Computed values

| formula | system | theory | remark | initial-state Ga 1s core-level binding energy shift relative to the Ga average in the defect-free film [eV] | defect-induced initial-state shift in the Ga 1s binding energy of the same atom [eV] |
|---|---|---|---|---|---|
| amorphous indium-gallium oxide (1:5 In:Ga) | Ga atom (bonded to 5 O; 2.77 Å from the defect) at an O vacancy holding one H (charge +1; as H on metal; the missing O was bonded to 1 In and 2 Ga; nearest metals Ga at 1.7 Å, In at 2.2 Å, Ga at 2.8 Å, Ga at 3.0 Å and Ga at 3.3 Å) | r2SCAN meta-GGA | not checked against measurements; a learned potential made the glass; includes a lasting rearrangement of the glass; without the cell's charged background, about 0.2 eV higher per unit of positive charge; with the core hole its sign may differ | 0.51 | 0.40 |